Calculated properties

| compound | space group | case | theory | r2SCAN+U+V band gap [eV] |
|---|---|---|---|---|
| MgFe₃B₈O₁₆ | C2, No. 5 | element: Fe | r²SCAN+U+V (U and V by linear response) | 6.08 |